Simulation summary

## tetragonal hafnium ruthenium platinum silicide (HfRuPtSi2) (space group I-4m2), Cu(Pt), substitution level 1/5
DFT-r2SCAN results
N(E) within ~0.4 eV of EF: 0.381 states/eV per atom

## HgO (space group C2/c), neutral H interstitial, 36-atom cell, Hg-rich
PET-MAD-S 1.6 (machine-learned potential) results
remark: doubtful: it includes the strain energy of another functional's geometry
ΔEf: -0.34 eV

## orthorhombic iron iridium boride (FeIrB) (space group Fdd2)
DFT-PBEsol results
E_f: -0.15 eV/atom

## monoclinic intermetallic Mg3YCu8 (space group Cm), Ag(Cu) (site 1 of 4), substitution level 1/24
DFT-PBEsol results
N(E) within ~0.4 eV of EF: 0.459 states/eV per atom

## monoclinic scandium chromium telluride (ScCr2Te4) (space group C2/m), (001) face, slab thickness = 12.2 Å
DFT-r2SCAN results
work function φ: 5.11 eV

## orthorhombic magnesium zinc telluride (Mg2Zn5Te7) (space group Imm2), Cu(Zn) (site 2 of 3), substitution level 1/10
DFT (LDA) results
remark: doubtful: it includes the strain energy of another functional's geometry
substitution energy E_sub: 1.18 eV

## (11-20) hexagonal intermetallic BaPt2In surface (space group P63/mmc), slab thickness = 11.6 Å
optPBE-vdW results
remark: doubtful
N(E) within ~0.2 eV of EF: 0.529 states/eV per atom

## orthorhombic zirconium molybdenum rhenium sulfide (ZrMo2ReS8) (space group Pmm2), In(Mo) (site 2 of 2), substitution level 1/4
DFT-r2SCAN results
N(E) within ~0.4 eV of EF: 0.397 states/eV per atom

## Fr2LuAgBr6 (space group Fm-3m), neutral H interstitial, 30-atom cell
DFT-PBEsol results
total magnetic moment per cell: 1 μ_B
highest spin magnetic moment among all atomic sites: 0.745 μ_B

## monoclinic cesium gallium selenide (CsGaSe2) (space group C2/c), (001) face, slab thickness = 11.3 Å
DFT (LDA) results
IP: 5.13 eV

## CrPd8 (space group I4/mmm), (100) surface, 16.4 Å film
DFT-r2SCAN results
remark: not the ground state
surface energy σ: 1.83 J/m^2

## orthorhombic zirconium palladium silicide (ZrPd2Si2) (space group Cmc21), (010) face, slab thickness = 5.6 Å
DFT-r2SCAN results
work function φ: 4.19 eV

## monoclinic indium gallium phosphide (InGa2P3) (space group C2/m)
DFT-r2SCAN results
E_f: -0.31 eV/atom

## D88 Zr5Si3, Mn(Si), substitution level 1/12
DFT-r2SCAN results
substitution energy E_sub: 2.82 eV

## YAu, (100) film, about 11 Å thick, with Co for the outermost Au
DFT-PBEsol results
N(E) within ~0.2 eV of EF: 0.779 states/eV per atom
spin polarisation near the Fermi level: -7.64 %
highest spin magnetic moment among all atomic sites: 1.103 μ_B

## Ba4C2N4Br2ICl (space group P1)
DFT-HSE06 results
Cl–neighbour distance averaged over the 4 closest atoms: 3.282 Å